Calculated properties

Hf2Te3Se (space group Cm) by PET-OMat-S (machine-learned potential) (remark: doubtful: it includes the strain energy of another functional's geometry) -> energy of mixing from HfSe2 and HfTe2 in the P-3m1 structure 1.980 meV/atom